We ran PBEsol+D3(BJ) on the neutral Li interstitial in SiO2 [P6322] (periodic cell with 36 atoms) (remark: doubtful) and found that its net magnetic moment of the simulation cell (spin only) is 0.333 μ_B and its highest spin moment of any atom is 0.079 μ_B.